Simulation summary

formula  case  functional  remark  difference in average electron barrier height of the two interfaces (polarization up minus down) [eV]  energy difference between polarization states (up minus down) [J/m²]
shorted Hf0.5Zr0.5O2-based FeCAP (Pca21 phase, (111) orientation) with Ir(111) electrodes  6 cation planes thick, ordered alloy, fcc Ir strained to fit the film, abrupt single-domain model, polarization counted from cubic fluorite, with 1 O added for each outermost cation at its top interface  LDA on r²SCAN+rVV10 geometries  not checked against measurements  -0.10  -1.14
ferroelectric Pca2_1 Hf0.5Zr0.5O2(001) film sandwiched between N-terminated TiN(111) electrodes under short-circuit conditions  8 cation planes thick, ordered alloy, rock-salt TiN strained to fit the film, abrupt single-domain model, polarization counted from cubic fluorite, with 1/2 O removed for each outermost cation at its top interface  PBEsol on r²SCAN+rVV10 geometries  not checked against measurements; an electrode reconstructed  -0.72  0.19
(111)-oriented polar orthorhombic Hf0.5Zr0.5O2 (space group Pca2_1) between short-circuited (0001)-oriented ruthenium electrodes  6 cation planes thick, ordered alloy, hcp Ru strained to fit the film, abrupt single-domain model, polarization counted from cubic fluorite, with Mg in place of all the outermost cations and 1 O removed for each outermost cation at its top interface  LDA on r²SCAN+rVV10 geometries  not checked against measurements  -0.39  0.01